DFT results

HSE06 predicts that interstitial H near the interface of SiO2 on relaxed Si0.25Ge0.75(001) (z = 2.8 Å into a-SiO<sub>2</sub> (z = 0 at interface 2), nearest bonded atoms 1 Ge at q = +1 and 1 H at q = -1) (remark: one site in one model; the defect moves or rebonds away from this site; its depth differs with its charge; this method missed its lab check) has an ε(+1/0) − E<sub>VBM</sub>, Si<sub>0.25</sub>Ge<sub>0.75</sub> of 0.13 eV, a thermodynamic transition level (+1/0), energy below the conduction band edge of Si<sub>0.25</sub>Ge<sub>0.75</sub> of 0.70 eV, a +1/0 CTL referenced to the VBM of amorphous SiO<sub>2</sub> of 4.52 eV and a (+1/0) charge transition level below the CBM of amorphous SiO<sub>2</sub> of 2.96 eV.